First-principles data

## VAg6Al2 (space group I4/mmm)
r²SCAN results
crystallographic density Dx: 8.49 g/cm3
E_compound − E_competing phases: 35 meV/atom
E_coh: 3.30 eV per atom
D(EF): 0.26 per eV per atom

## W9Ru2PtC8 (space group P-6m2)
r²SCAN results
crystallographic density Dx: 15.76 g/cm3
E_compound − E_competing phases: 78 meV/atom
E_coh: 7.66 eV per atom
D(EF): 0.37 per eV per atom

## CsBaHf6N9 (space group P1)
r²SCAN results
crystallographic density Dx: 9.37 g/cm3
E_coh: 6.60 eV per atom

## Zn2Mn3O8 (space group P4_332)
r2SCAN+U results
crystallographic density Dx: 5.13 g/cm3
E_compound − E_competing phases: 16 meV/atom
experiment: Zn2Mn3O8 (ordered spinel): density = 5.06 g/cm³ (X-ray density)

## Mn2Fe3O2 (space group I4/mmm)
r²SCAN results
crystallographic density Dx: 6.46 g/cm3
E_compound − E_competing phases: 181 meV/atom
E_coh: 4.64 eV per atom
D(EF): 0.50 per eV per atom

## Ti2Si (space group P6_222)
r²SCAN results
crystallographic density Dx: 4.41 g/cm3
E_compound − E_competing phases: 19 meV/atom
E_coh: 5.37 eV per atom
D(EF): 0.46 per eV per atom

## MgInAsTe (space group Pca2_1)
r2SCAN+rVV10 results
crystallographic density Dx: 4.64 g/cm3
E_compound − E_competing phases: 39 meV/atom
E_coh: 3.16 eV per atom

## RhIrB2 (space group C2/m)
r²SCAN results
crystallographic density Dx: 12.78 g/cm3
E_compound − E_competing phases: 7 meV/atom
E_coh: 6.55 eV per atom
D(EF): 0.13 per eV per atom

## LiB26N26 (space group R-3)
r2SCAN+D4 results
crystallographic density Dx: 2.33 g/cm3
E_compound − E_competing phases: 38 meV/atom
D(EF): 0.10 per eV per atom

## Ca33Mn4GeO38 (space group R3)
r2SCAN+U results
crystallographic density Dx: 3.60 g/cm3
E_compound − E_competing phases: 38 meV/atom

## ZrO2 (space group Pbcn)
r²SCAN results
crystallographic density Dx: 5.48 g/cm3
E_compound − E_competing phases: 41 meV/atom
E_coh: 7.48 eV per atom
experiment: ZrO2 (monoclinic, P21/c): cohesive energy = 7.562 eV per atom (0 K); ZrO2 (phase not stated): density = 6.1 g/cm³ (ceramic, hot isostatically pressed)

## ordered Pt3In0.5Al0.5 (space group P4/mmm)
r2SCAN+rVV10 results
crystallographic density Dx: 17.82 g/cm3
E_compound − E_competing phases: 8 meV/atom
E_coh: 5.96 eV per atom
D(EF): 0.75 per eV per atom

## ordered Fe3Sn0.5Ge0.5 (space group P-6m2)
r²SCAN results
crystallographic density Dx: 8.24 g/cm3
E_compound − E_competing phases: 93 meV/atom
E_coh: 4.35 eV per atom
D(EF): 0.55 per eV per atom

## CaMg26O27 (space group Fm-3m)
r2SCAN+rVV10 results
crystallographic density Dx: 3.61 g/cm3
E_compound − E_competing phases: 20 meV/atom
E_coh: 5.36 eV per atom

## Ti4NiCd4 (space group I4/mmm)
r²SCAN results
crystallographic density Dx: 7.22 g/cm3
E_compound − E_competing phases: 27 meV/atom
E_coh: 3.19 eV per atom
D(EF): 0.40 per eV per atom

## EuMg2Au4 (space group I4/mmm)
r²SCAN results
crystallographic density Dx: 11.70 g/cm3
E_compound − E_competing phases: 6 meV/atom
E_coh: 3.45 eV per atom
D(EF): 0.38 per eV per atom

## Lu3BiS6 (space group Ia-3)
r²SCAN results
crystallographic density Dx: 6.17 g/cm3
E_coh: 5.12 eV per atom

## CaDyOs2Si2 (space group P4/nmm)
r²SCAN results
crystallographic density Dx: 8.97 g/cm3
E_compound − E_competing phases: 45 meV/atom
D(EF): 0.64 per eV per atom

## PrO(NO3) (space group P-62c)
r²SCAN results
crystallographic density Dx: 4.82 g/cm3
E_compound − E_competing phases: 42 meV/atom

## CsTi3PbBi3 (space group R-3m)
r2SCAN+rVV10 results
crystallographic density Dx: 8.15 g/cm3
E_compound − E_competing phases: -10 meV/atom
E_coh: 3.65 eV per atom
D(EF): 0.53 per eV per atom

## ordered GaSb0.2As0.8 (space group P2_1)
r2SCAN+rVV10 results
crystallographic density Dx: 5.42 g/cm3
E_compound − E_competing phases: 23 meV/atom
E_coh: 3.39 eV per atom

## ordered Ge0.875Si0.125 (space group R3m)
r²SCAN results
crystallographic density Dx: 4.96 g/cm3
E_compound − E_competing phases: 5 meV/atom
E_coh: 3.97 eV per atom

## RbSn2As2 (space group C2/m)
r2SCAN+rVV10 results
crystallographic density Dx: 5.38 g/cm3
E_coh: 3.14 eV per atom
D(EF): 0.174 per eV per atom

## Ba4Zr4Al14Te (space group P2/m)
GGA-PBEsol results
crystallographic density Dx: 3.85 g/cm3
E_compound − E_competing phases: 125 meV/atom
D(EF): 0.48 per eV per atom